| Formula | Symmetry | System | Theory | Remark | Result | experiment |
|---|---|---|---|---|---|---|
| CdSnO2 | P4mm | - | r2SCAN+D3(BJ) | - | lowest optical phonon at the zone centre (negative if imaginary) 115.6 cm⁻¹ | - |
| tetragonal BaTiO$_{3}$ | - | - | PBE | - | lowest optical phonon at the zone centre (negative if imaginary) -132.8 cm⁻¹; mean electronic relative permittivity 5.828; long-wavelength refractive index (mean over directions) 2.414; birefringence (extraordinary less ordinary index) -0.223 | electronic permittivity = 5.76 (square of refractive index), refractive index = 2.365 (at 546 nm), size of the birefringence = 0.064 (single crystal, at 600 nm) |
| tetragonal LiNiO$_{2}$ | P$\bar{4}$m2 | - | PET-OMat-S (machine-learned potential) | - | lowest optical phonon at the zone centre (negative if imaginary) -70.27 cm⁻¹ | - |
| rhombohedral KBiTe$_{2}$ | R$\bar{3}$m | - | PBE | - | lowest optical phonon at the zone centre (negative if imaginary) 61.31 cm⁻¹ | - |
| LaSbO3 | P21/m | - | PBE | - | lowest optical phonon at the zone centre (negative if imaginary) -98.15 cm⁻¹; mean electronic relative permittivity 5.521; long-wavelength refractive index (mean over directions) 2.350 | - |
| monoclinic Ti$_{2}$ZrMoS$_{8}$ | C2/m | - | MACE-MPA-0 (machine-learned potential) | - | lowest optical phonon at the zone centre (negative if imaginary) -91.34 cm⁻¹ | - |
| PtNi3Ga4 | Cmmm | - | SevenNet-0 (machine-learned potential) | doubtful: it relaxed to a cell whose proportions differ from the given one's by over 8% | lowest optical phonon at the zone centre (negative if imaginary) 41.38 cm⁻¹ | - |
| B2Al3P2As3 | Imm2 | - | revPBE+D3(BJ) | - | lowest optical phonon at the zone centre (negative if imaginary) 66.30 cm⁻¹ | - |
| GaSe | - | atomically thin sheet, +1.5% uniaxial strain along a shortest lattice vector | r²SCAN | - | lowest optical phonon at the zone centre (negative if imaginary) 55.77 cm⁻¹ | - |
| double perovskite Cs$_{2}$CuBiCl$_{6}$ | - | - | SevenNet-l3i5 (machine-learned potential) | - | lowest optical phonon at the zone centre (negative if imaginary) 38.11 cm⁻¹ | - |
| hexagonal close-packed Os | - | - | PBE | - | lowest optical phonon at the zone centre (negative if imaginary) 163.0 cm⁻¹ | - |
| tetragonal YScAl$_{2}$O$_{6}$ | I$\bar{4}$2m | - | PBE | - | lowest optical phonon at the zone centre (negative if imaginary) -236.7 cm⁻¹ | - |
| antiperovskite Y$_{3}$InC | - | +2.4% biaxial strain in the (110) plane | PET-OMat-S (machine-learned potential) | - | lowest optical phonon at the zone centre (negative if imaginary) 82.78 cm⁻¹ | - |
| rhombohedral ScAlO$_{3}$ | R3m | - | PBEsol | - | lowest optical phonon at the zone centre (negative if imaginary) 205.6 cm⁻¹; mean electronic relative permittivity 4.096; long-wavelength refractive index (mean over directions) 2.024; birefringence (extraordinary less ordinary index) -0.112 | - |
| rhombohedral Zr$_{2}$MnCoSe$_{2}$ | R3m | - | MACE-MPA-0 (machine-learned potential) | - | lowest optical phonon at the zone centre (negative if imaginary) 79.40 cm⁻¹ | - |
| trigonal InGaAlP$_{3}$ | P3m1 | -2.25% uniaxial strain along [1-100] | PBE | - | lowest optical phonon at the zone centre (negative if imaginary) 58.03 cm⁻¹ | - |